First-principles data

With r²SCAN+SOC, we obtain for the (110) surface of Pt5Cu (P4/mmm) (3.9 Å thick film) a work function φ of 5.6 eV.
Calculations on the (110) surface of Ni5As (C2/m) (4.1 Å film) with r2SCAN yield a work function φ of 4.9 eV.
Calculations on the (110) surface of YScPd2 (P4/mmm) (7.1 Å thick film) with LDA yield a work function φ of 3.6 eV.
With vdW-DF-cx, we obtain for the (11-20) surface of SrLaIr2Ga2 (P-3m1) (4.3 Å film) a work function φ of 2.8 eV.
With PBEsol, we obtain for the (100) surface of Hf2Rh2Au (P4/mbm) (3.7 Å thick film) a work function φ of 4.5 eV.
With PBEsol, we obtain for the (100) surface of Y2Cr2CSi2 (C2/m) (8.5 Å thick film) a work function φ of 3.7 eV.
With MS-PBEl, we obtain for the (110) surface of Sr4Ag (Fdd2) (10.4 Å film) a work function φ of 2.5 eV.
With r2SCAN, we obtain for the (10-10) surface of Mg3Y3IrZn2 (P-62m) (6.2 Å thick film) a work function φ of 3.0 eV.